* Na3CaB5O10 [P-1]: DFT (r2SCAN) hole effective mass at 5° from [111̄] 10 mₑ, hole effective mass at 11° from [101] 11 mₑ, hole effective mass at 20° from [11̄0] 40 mₑ
* In₂BiS₄ [P4/nnc]: r2SCAN+rVV10 average Bader volume of Bi 28.8 Å^3, average Bader volume of In 17.6 Å^3, average Bader volume of S 30.3 Å^3
* FeCrO3 [R-3]: hybrid DFT (HSE06) largest absolute integrated magnetization in any Fe atomic sphere 3.96 μB, largest absolute integrated magnetization in any Cr atomic sphere 2.39 μB, largest absolute integrated magnetization in any O atomic sphere 0.19 μB
* Pt₃Ca₃Si [C2/m]: DFT (r2SCAN) real part of the dielectric function at 633 nm -2.8, absorptive part ε_2 of the complex permittivity for 633 nm light 13